- W adatom on Al(111): RPBE (remark: the same calculation in r2SCAN+rVV10 missed its lab check on barriers; functionals disagree on its spin) energy barrier for the exchange mechanism with a surface atom 0.090 eV
- a single Mo adatom on one layer of pseudomorphic Ir on Cu(111): DFT-PBEsol (remark: not checked against measurements; the added element's arrangement is assumed) energy barrier for the exchange mechanism with a surface atom 1.132 eV